First-principles data

Task: estimate the optB88-vdW result for BC₂Hg₂ in I4/mmm, no. 139.
Answer: mean atomic volume 14.5 A^3/atom